compound; system; method; remark; transition-state level on the energy profile, with the gas-phase reactant as zero [eV]
CH₃CH(CH₃)OH(ads) → CH₃CH(CH₃)O(ads) + H(ads) on Ir(111) at a CO precoverage of 7.8 nm⁻²; surface cell area 1.03 nm²; r²SCAN+rVV10//rev-vdW-DF2; "the same calculation in rev-vdW-DF2 missed its lab check on clean surfaces' barriers; the layer rearranges into a higher form than its reference, and a lower one may exist; any barrier to entering the layer is left out"; 0.03